DFT results

compound  symmetry  method  remark  result
FeP2O7  Cc, #9  r2SCAN+U  -  net magnetization 0.0 Bohr magnetons per atom
U2ReSi3  P63/mmc, #194  r²SCAN  -  uranium site moment 1.17 Bohr magnetons; rhenium site moment -0.11 Bohr magnetons
AcFeO3  Imma  r2SCAN+U  -  hull distance 0.0 meV per atom; calculated density 8.65 g/cc; formation energy with SOC -2.846 eV per atom
CaNpO2Br  P21/m, #11  r²SCAN  -  CBM effective mass 0.48 mₑ
Ni2CuB  C2/m  r²SCAN  -  bulk elastic modulus 209 GPa
LaYO2(O2)  Cm, #8  r²SCAN  -  bulk elastic modulus 141 GPa
Y2ScZrO  P4/mmm, #123  r²SCAN  -  ρλ figure of merit along the worst transport axis 31.7 ×10⁻¹⁶ Ω m²
Rb3CuNi2F9  C2/m, #12  r2SCAN+U shifted to the HSE06 gap  -  refractive index in the long-wavelength limit 1.53; high-frequency dielectric constant 2.33; n(589 nm) 1.54; birefringence in the long-wavelength limit 0.034; birefringence at 589 nm 0.038; Abbe's number 66
BaAuIn  P-62m  r²SCAN  -  rigidity modulus 13.0 GPa; Young's modulus 35.0 GPa; Poisson ratio (ν) 0.35; calculated density 8.47 g/cc; inverse volume compressibility 33.8 GPa; universal anisotropic index 3.2
Zr3Mn2Au  P4/mmm, #123  r²SCAN  -  Im ε_inter at ħω = 0.5 eV 51; Im ε_inter at ħω = 0.75 eV 36; Im ε_inter at ħω = 1 eV 32; Im ε_inter at ħω = 1.25 eV 25; Im ε_inter at ħω = 1.5 eV 22; Im ε_inter at ħω = 2 eV 18
ZrGaSn  Cmcm, #63  r²SCAN  -  ħω_p (intraband, unscreened) 4.68 eV; lowest of the three principal unscreened plasma energies 3.89 eV; lowest volume plasmon energy Ep 15.45 eV; total solar absorptance of an opaque surface 44 %; daylight transmittance of a 10 nm film 18 %; energy width ΔE of the hyperbolic window 0.00 eV
GaSeCl  Pmn21  r2SCAN+rVV10  -  ⟨V_Bader⟩(Ga) 13.5 Å3; ⟨V_Bader⟩(Se) 30.8 Å3; ⟨V_Bader⟩(Cl) 32.7 Å3
C8H12Cl2N4Zn  P-1, #2  r2SCAN+rVV10  -  1s-projected electron count per H site in the occupied bands 0.7; centre of gravity of the occupied H 1s states with respect to the top of the valence band -5.50 eV; 3p-projected electron count per Cl site in the occupied bands 5.7; centre of gravity of the occupied Cl 3p states with respect to the top of the valence band -1.12 eV
Zr3BBi  Cmcm, #63  r²SCAN  -  σ_abs/V for a small spherical nanoparticle in water at λ = 400–700 nm 14 μm²/μm³; σ_abs/V for a small spherical nanoparticle in water at λ = 700–1350 nm 5.4 μm²/μm³
Li2Ba2PuO6  R-3m  r²SCAN  -  CBM effective mass 40.00 mₑ
double perovskite Ca3ReO6  -  r²SCAN  -  DOS effective mass md* of the conduction band 2.5 mₑ; conduction-band effective DOS at 300 K 9.9e+19 per cm³; gap to the next-higher conduction band in the same spin channel 0.00 eV; hole eff. mass 5.9 mₑ; density-of-states mass md* for holes 12 mₑ; Nv at 300 K 1.1e+21 per cm³
ScTi2Nb  P4/mmm  r²SCAN  -  magnitude of the Ti quadrupole coupling constant 8.07 MHz; highest NQR transition frequency for Ti 1.73 MHz; principal EFG component Vzz at the Nb site 5.08 ×10²¹ V/m²; EFG asymmetry (Nb) 0.00; magnitude of the Nb quadrupole coupling constant 39.3 MHz; highest NQR transition frequency for Nb 6.55 MHz
Ba4LaZr3O12  Im-3m, #229  r²SCAN  metallic, and in good metals electrons carry most of the heat  Pugh's ductility index (B/G) 1.75; compressional wave velocity 6.16 km s⁻¹; shear wave velocity 3.51 km s⁻¹; Debye-averaged speed of sound 3.90 km s⁻¹; Debye temperature (ΘD) 461 K; κph,min 1.2 W/mK
Rb2ThO3  C2/m, #12  r²SCAN  -  DOS effective mass md* of the conduction band 0.49 mₑ; conduction-band effective DOS at 300 K 8.6e+18 per cm³; spacing of the two lowest CBs 1.33 eV; hole eff. mass 3.9 mₑ; density-of-states mass md* for holes 8.3 mₑ; Nv at 300 K 6e+20 per cm³
KErW2O8  C2/c  r²SCAN  4f levels left out  linear pressure coefficient of Eg 3.4 meV/GPa; theoretical derivative of the band gap with respect to ln V -0.36 eV; theoretical V(∂Eg^dir/∂V) 0.29 eV; inverse volume compressibility 105 GPa
Y4PdBi  P21/m, #11  r²SCAN  -  average volume per atom 29 Å^3/atom
MnRh4Ga3  Pmmm, #47  r²SCAN  -  plasma frequency 3.79 eV; √⟨v_F²⟩ 6.17 ×10⁵ m/s; ρλ 23.5 ×10⁻¹⁶ Ω m²; ωp,min 3.56 eV; maximum plasma frequency 3.99 eV; resistivity–mean free path product along the best axis 21.0 ×10⁻¹⁶ Ω m²
Ca16Mg12Zn  Cm, #8  r²SCAN  -  plasma frequency 2.09 eV; √⟨v_F²⟩ 2.61 ×10⁵ m/s; ρλ 31.8 ×10⁻¹⁶ Ω m²; ωp,min 2.03 eV; maximum plasma frequency 2.19 eV; resistivity–mean free path product along the best axis 29.0 ×10⁻¹⁶ Ω m²
Sc4Co2Ga5  P2/m, #10  r²SCAN  -  average volume per atom 17 Å^3/atom
ThNiAl  P-62m, #189  r²SCAN  -  principal EFG component Vzz at the Th site 31.4 ×10²¹ V/m²; EFG asymmetry (Th) 0.93; magnitude of the Th quadrupole coupling constant 2358 MHz; highest NQR transition frequency for Th 631 MHz; principal EFG component Vzz at the Al site 0.61 ×10²¹ V/m²; EFG asymmetry (Al) 0.96
NiPtBi  P-3m1, #164  r2SCAN+rVV10  -  rigidity modulus 28.1 GPa; Young's modulus 74.0 GPa; Poisson ratio (ν) 0.32; calculated density 13.1 g/cc; inverse volume compressibility 63.5 GPa; universal anisotropic index 1.5
CuFeF6  R-3, #148  HSE06  -  theoretical Eg^dir 3.21 eV
Y6TiBi2  P-62m  r2SCAN+rVV10  -  E_form -0.5 eV per atom
Cs3Sn2GeBr9  P-3m1  r2SCAN+rVV10  -  principal EFG component Vzz at the Sn site -0.091 ×10²¹ V/m²; EFG asymmetry (Sn) 0.00; principal EFG component Vzz at the Ge site -0.042 ×10²¹ V/m²; EFG asymmetry (Ge) 0.00; magnitude of the Ge quadrupole coupling constant 0.201 MHz; highest NQR transition frequency for Ge 0.034 MHz
BaCaSe2  R-3m, #166  r2SCAN+rVV10  -  bulk elastic modulus 46 GPa
Mn2ZrF8  I-4  r2SCAN+U shifted to the HSE06 gap  -  refractive index in the long-wavelength limit 1.56; high-frequency dielectric constant 2.44; n(589 nm) 1.58; birefringence in the long-wavelength limit 0.007; birefringence at 589 nm 0.008; Abbe's number 67
Bi3(TeO6)(BO3)  P63, #173  r²SCAN  -  5s-projected electron count per Te site in the occupied bands 0.7; centre of gravity of the occupied Te 5s states with respect to the top of the valence band -9.65 eV; 5p-projected electron count per Te site in the occupied bands 1.2; centre of gravity of the occupied Te 5p states with respect to the top of the valence band -5.47 eV; 2p-projected electron count per O site in the occupied bands 5.0; centre of gravity of the occupied O 2p states with respect to the top of the valence band -2.82 eV